GW (G₀W₀@PBE) gives tetragonal BaCaTi2O6 (P4mm) (under biaxial strain of +1.5% in the (001) plane) a calculated smallest direct gap of 3.901 eV.